- CuAl in C2/m, Cu interstitial, cell_angle_beta 125: GGA-PBEsol (remark: the same calculation in r2SCAN missed its lab check on diffusion in compounds; the path runs obliquely to this direction) migration barrier (along a) 1.56 eV, activation energy of diffusion, formation plus migration (along a, stoichiometric crystal at 300 °C) 2.10 eV, migration barrier (along c) 1.56 eV, activation energy of diffusion, formation plus migration (along c, stoichiometric crystal at 300 °C) 2.10 eV
- diniobium nitride (Nb2N) in P-31m, migration of the Si interstitial: PBEsol on r2SCAN geometries (remark: not checked against measurements; a lower, disordered structure isn't counted) migration barrier (within the (001) plane) 2.17 eV, migration barrier (in all three dimensions) 2.95 eV, solution energy at the highest saddle (against bulk Si) 5.43 eV, energy of the true interstitial above the lowest form, where it takes a host atom's site 0.40 eV, migration barrier as a true interstitial, never resting on a host atom's site 1.76 eV
- hafnium (Hf) in P6_3/mmc, vacancy-assisted Cu migration, occupying the Hf lattice site, associated with a missing Hf atom: r²SCAN (remark: not checked against measurements) migration barrier (within the (001) plane) 0.77 eV, upper bound on the migration barrier (in all three dimensions) 0.97 eV, top of the highest hop in which the guest moves (above the lowest guest-vacancy pair) 0.77 eV, solute-vacancy binding energy (positive if they attract) 0.05 eV
- the Ti adatom on Si-terminated FeB-type TiSi(100), ideal cut, lowest-energy termination: RPBE (remark: the same calculation in r2SCAN missed its lab check on pure metals' adatoms; a lower path may exist; uses lower magnetic states in which it wasn't relaxed; this ideal face wouldn't be stable in equilibrium) migration barrier (across [010]) 1.67 eV
- ruthenium aluminide (RuAl) in Pm-3m, vacancy-assisted Ni migration, occupying the Al lattice site, associated with a missing Al atom: r²SCAN (remark: not checked against measurements; a lower, disordered structure isn't counted; an upper bound; activation energies built on it missed their lab check) migration barrier (in all three dimensions) 3.35 eV, top of the highest hop in which the guest moves (above the lowest guest-vacancy pair) 1.52 eV
- molybdenum disilicide (MoSi2) in I4/mmm, migration of the W interstitial: PBEsol on r2SCAN geometries (remark: not checked against measurements) migration barrier (within the (001) plane) 1.29 eV, migration barrier (in all three dimensions) 2.68 eV, energy of the true interstitial above the lowest form, where it takes a host atom's site 0.09 eV, migration barrier as a true interstitial, never resting on a host atom's site 1.20 eV
- sapphire (aluminum oxide), migration of the P interstitial, path: the lowest for long-range travel, charge -1: r²SCAN (remark: not checked against measurements) migration barrier 1.24 eV
- the Si adatom on Si-terminated MnP-type RhSi(001), ideal cut, lowest-energy termination: GGA-PBEsol (remark: the same calculation in r2SCAN missed its lab check on pure metals' adatoms; its lowest form is Si vacancy plus 2 × Si adatom; a lower form of the defect may exist; this ideal face wouldn't be stable in equilibrium) migration barrier (along [010]) 0.91 eV, migration barrier counted from the lowest metastable state on its path (along [010]) 0.83 eV
- hexagonal La2O3 in P-3m1, C migration by the vacancy mechanism, path: the lowest for long-range travel within one plane, on O's site, paired with a vacancy of O, charge 0: HSE (remark: not checked against measurements) migration barrier 1.05 eV
- HfN in Fm-3m, Ru migration by the vacancy mechanism, on N's site, paired with a vacancy of N: optB86b-vdW on r2SCAN geometries (remark: not checked against measurements; activation energies built on it missed their lab check) migration barrier (in all three dimensions) 3.12 eV, top of the highest hop in which the guest moves (above the lowest guest-vacancy pair) 1.99 eV
- Ta4N3 in I4/mmm, migration of the Mo interstitial, alloy with an ordered atomic arrangement: r²SCAN (remark: not checked against measurements; a lower path may be missing) migration barrier (in all three dimensions) 2.55 eV, solution energy at the highest saddle (against bulk Mo) 10.92 eV
- 4H-silicon carbide, migration of the Zr interstitial, path: the lowest for long-range travel within one plane, charge 0: GGA-PBEsol (remark: a change of spin could lower the barrier; not checked against measurements) migration barrier 1.85 eV, migration volume (positive if pressure raises the barrier) -0.5 Å³
- diffusion of the Ir vacancy along the coincidence interface of IrAl(110) with Ta-terminated WC-type TaN(0001), lattices matched 9:16 by surface cells, in-plane rotation 5.9°, TaN lattice strained to fit by -0.4% and -4.2%: r²SCAN (remark: this method missed its lab check; an idealized interface) migration barrier (along [001]) 3.72 eV, migration barrier (along [1-10]) 3.72 eV, migration barrier in the easiest direction minus the bulk's -1.05 eV, migration barrier in the easiest direction minus the bulk's, plus the segregation energy -0.16 eV
- zinc(II) oxide (ZnO), migration of the Ga_{Zn}–V_{Zn} pair, path: the lowest for long-range travel within one plane, charge -1: GGA-PBEsol (remark: not checked against measurements) migration barrier 1.38 eV
- Ru2Al3 in I4/mmm, Ru interstitial: RPBE (remark: the same calculation in r2SCAN missed its lab check on diffusion in compounds; a lower path may exist; uses lower magnetic states in which it wasn't relaxed) migration barrier (in the basal plane) 0.29 eV, activation energy of diffusion, formation plus migration (in the basal plane, stoichiometric crystal at 300 °C) 6.01 eV, migration barrier (along c) 0.30 eV, activation energy of diffusion, formation plus migration (along c, stoichiometric crystal at 300 °C) 6.02 eV
- diffusion of the Co self-interstitial along the coincidence interface of Si-terminated CoSi2(111) with N-terminated wurtzite AlN(000-1), lattices matched 9:13 by surface cells, in-plane rotation 13.9°, AlN lattice strained to fit by 0.7% and 0.7%: RPBE (remark: the same calculation in r2SCAN missed its lab check; an idealized interface) migration barrier (along [-101]) 1.40 eV, migration barrier (along [1-21]) 1.40 eV, migration barrier in the easiest direction minus the bulk's -0.93 eV, migration barrier in the easiest direction minus the bulk's, plus the segregation energy -0.78 eV